## TaNb5S6 (P-31m, trigonal), (0001) biaxial strain, ε = +2%
TM results
remark: doubtful
E(ε) − E(0): 10.20 meV/atom

## Ta2W4Mo (R-3m, rhombohedral), under uniaxial strain of +1.6% in the [0001] direction
PBEsol results
remark: without LO-TO splitting
highest Γ-point phonon frequency: 238 cm⁻¹

## Rb2Na2HgAs2 (R-3m, rhombohedral)
HSE06 results
density ρ: 3.703 g/cm3
mean nearest-neighbour distance: 2.958 angstrom
length of lattice vector a: 5.443 angstrom
lattice parameter c: 29.75 angstrom
average Rb-site bond length (10 nearest neighbors): 3.686 angstrom

## GaAl2N2P (Cm, monoclinic)
WC results
remark: doubtful: the gap is so narrow that the bands may be crossed or inverted
calculated electronic band gap: 0.09 eV